Simulation summary

Compound	Symmetry	Case	Functional	Remark	Result
Sc6Sn2C	Fm-3m	lattice fixed to that of Sc6Sn2O	HSE06	-	density of states N(E) averaged over approximately EF ± 0.2 eV 0.831 states/eV per atom
ZrZnGa2	P4/mmm	-	OFR2	-	density of states N(E) averaged over approximately EF ± 0.2 eV 0.232 states/eV per atom; Fermi velocity averaged over the Fermi surface 9.298 10⁵ m/s
Heusler CeAg2In	-	-	PBEsol	doubtful	density of states N(E) averaged over approximately EF ± 0.2 eV 1.965 states/eV per atom
La2N	P-3m1	-	optB88-vdW	-	density of states N(E) averaged over approximately EF ± 0.2 eV 0.954 states/eV per atom; Fermi velocity averaged over the Fermi surface 3.302 10⁵ m/s
Hf4RhAu	P4/mmm	-	HSE06	-	density of states N(E) averaged over approximately EF ± 0.2 eV 0.412 states/eV per atom
SrMgCu2Ge2	P-3m1	on the lattice of SrMgZn2Ge2	PBEsol	-	density of states N(E) averaged over approximately EF ± 0.2 eV 0.451 states/eV per atom; isotropically averaged Drude plasma energy 4.551 eV; Drude plasma frequency for light polarized in the basal plane 4.787 eV; ωp ∥ c 4.037 eV; directionally averaged resistivity–mean free path product 15.33 10⁻¹⁶ Ω m²; (ρλ)_ab 14.12 10⁻¹⁶ Ω m²
Mo2CSi	Pmm2	-	LDA	-	density of states N(E) averaged over approximately EF ± 0.2 eV 0.480 states/eV per atom; Fermi velocity averaged over the Fermi surface 4.119 10⁵ m/s
Co4Si	I4/m	-	PBEsol+SOC	-	density of states N(E) averaged over approximately EF ± 0.2 eV 1.323 states/eV per atom; largest on-site spin moment 1.178 μ_B; maximum on-site orbital magnetic moment (absolute value) 0.058 μ_B
AuPbAs	P3m1	lattice fixed to that of AuSbAs	r2SCAN	-	density of states N(E) averaged over approximately EF ± 0.2 eV 0.452 states/eV per atom
Ti2Pd3Ag	P4mm	lattice fixed to that of Hf2Pd3Ag	r2SCAN	-	density of states N(E) averaged over approximately EF ± 0.2 eV 0.453 states/eV per atom; isotropically averaged Drude plasma energy 3.645 eV; Drude plasma frequency for light polarized in the basal plane 3.899 eV; ωp ∥ c 3.074 eV; directionally averaged resistivity–mean free path product 18.17 10⁻¹⁶ Ω m²; (ρλ)_ab 15.55 10⁻¹⁶ Ω m²
Zr5CN4	P-6m2	lattice fixed to that of Nb5CN4	SCAN	-	density of states N(E) averaged over approximately EF ± 0.2 eV 0.519 states/eV per atom
Mo2AuC	R3m	-	HSE12s	-	density of states N(E) averaged over approximately EF ± 0.2 eV 0.627 states/eV per atom; Fermi velocity averaged over the Fermi surface 3.694 10⁵ m/s
Zr3C2	P-3m1	-	LDA	-	density of states N(E) averaged over approximately EF ± 0.2 eV 0.469 states/eV per atom
LaTiPt2Ga	I-4m2	-	HSE06	-	density of states N(E) averaged over approximately EF ± 0.2 eV 0.660 states/eV per atom
TiMoN	P4/mmm	-	HISS	-	density of states N(E) averaged over approximately EF ± 0.2 eV 0.535 states/eV per atom; Fermi velocity averaged over the Fermi surface 5.353 10⁵ m/s
LaIr2B2N	I4/mmm	+1.6% uniaxial strain along [001]	optB88-vdW	-	density of states N(E) averaged over approximately EF ± 0.2 eV 0.198 states/eV per atom; energy relative to the unstrained structure 2.174 meV/atom; σ (uniaxial, tension positive) 3.730 GPa